Calculated properties

compound	symmetry	system	theory	IP [eV]
cesium tin fluoride	Pnma	(010)-oriented surface, d_slab = 9.0 Å	DFT (LDA)	5.64
KGdTe2	R-3m	(10-10) surface, 7.7 Å film	DFT-r2SCAN	4.66
GaB2P3	Imm2	(100)-oriented surface, d_slab = 10.1 Å	N12	5.21
Ga2PSb	I-42d	(110)-oriented surface, d_slab = 4.1 Å	DFT-r2SCAN	5.40